Mo substituting for Cu at the Σ5 (310)[001] symmetric tilt grain boundary in θ-CuAl2, energetically preferred site, 0.91 nm² of boundary area per solute atom / r²SCAN (remark: a lower, rearranged form isn't counted) / shortest Mo-Al distance from the solute 2.58 Å / shortest Mo-Cu distance from the solute 2.60 Å / Voronoi volume of the Mo solute 14.9 Å³
Mo on a grain-boundary Al site in L12 Al3Sc (Σ11 symmetric tilt, plane (113), axis [1-10]), energetically preferred site, 1.11 nm² of boundary area per solute atom / r²SCAN / shortest Mo-Al distance from the solute 2.81 Å / shortest Mo-Sc distance from the solute 2.89 Å / Bader charge of the Mo solute -1.22 e / Voronoi volume of the Mo solute 17.3 Å³